compound, symmetry, system, theory, result
1T-TiSe2, P-3m1, -, r2SCAN+D3(BJ)-ATM, DOS within ~0.4 eV of EF 0.233 states/eV per atom
SnSi7, #156, "neutral Si vacancy (V(Si)) (site 1 of 7), 32-atom cell, Sn-rich", SevenNet-0 (machine-learned potential), E_f 2.4 eV